Calculated properties

PET-OMat-S (machine-learned potential) gives Mg3Y3PtSi2 (P-62m, No. 189) (remark: without LO-TO splitting) a highest Γ-point phonon frequency of 308 cm^-1.
BEEF-vdW predicts that Ti3Fe5RuSi2Ge (Cm, No. 8) has a theoretical band-gap energy of 0.2 eV.
HSE06 gives a thin (001)-oriented layer of NiCu (slab thickness of about 12 Å) a N(E) within ~0.2 eV of E_F of 0.168 states/eV per atom, a spin polarization near the Fermi level of -3.06 % and a maximum local spin moment of 0.953 μ_B.
r2SCAN gives SrCO3 (P2_1/m, No. 11) a formation enthalpy of -2.5 eV atom⁻¹. Experiment gives SrCO3 (strontianite, Pnma) a formation enthalpy of -1218 kJ/mol, or -2.525 eV/atom (298 K).
LDA predicts that TiAl5 (Cmmm, No. 65) has a N(E) within ~0.2 eV of E_F of 0.657 states/eV per atom.
rev-vdW-DF2 gives Hf2NbCN2 (I4mm, No. 107) a N(E) within ~0.2 eV of E_F of 0.299 states/eV per atom.
HISS gives a neutral Mg-on-Ni antisite in MgRh2Ni (I-4m2) (32-atom cell) a N(E) within ~0.4 eV of E_F of 0.472 states/eV per atom.
HSE06 gives Cr-site Mn (site 2 of 2) in CrTiTaC3 (Cm, No. 8) (1 out of 4) (remark: doubtful: the cell isn't fully relaxed) a N(E) within ~0.4 eV of E_F of 0.129 states/eV per atom, a spin polarization near the Fermi level of 5.80 %, a net μ_spin per cell of 0.199 μ_B and a maximum local spin moment of 2.866 μ_B.
rVV10 predicts that Co substituting for Pd in PdSe2 (P21/c) (1 in 12) has a ΔE_sub of 0.2 eV.
BEEF-vdW predicts that a neutral Zn vacancy (site 5 of 5) in CdZn5Te6 (P3m1) (36-atom cell, from the pure elements) (remark: doubtful: it includes the strain energy of another functional's geometry) has a formation enthalpy of 2.0 eV.
PBEsol gives Ta8RuAlC6 (P-6m2, No. 187) a K_0 of 275 GPa.
EAM (force field) predicts that PtNi3Al6 (P3m1, No. 156) has a VRH shear modulus G of 11.37 GPa, an E_VRH of 32.59 GPa, a C11 of 103.3 GPa, a C12 of 95.28 GPa, a C13 of 54.37 GPa and a C33 of 122.1 GPa.
PBEsol predicts that TiVWFeCo8 (Cm, No. 8) has a theoretical band-gap energy of 0.0 eV.
HISS predicts that the (10-10) surface of AgAlO2 (P6_3/mmc, No. 194) (12.5 Å thick film) has an EA of 3.1 eV.
PBEsol gives V4Ga2BC (Pm, No. 6) a volume per atom of 12 A^3/atom.
HSE06 gives a neutral B monovacancy (next to 6 Ir) in Pu2Ir3Rh3B4 (P6/mmm, No. 191) (24-atom cell, chemical potentials of the pure elements) (remark: doubtful: it includes the strain energy of another functional's geometry) a formation enthalpy of 0.8 eV.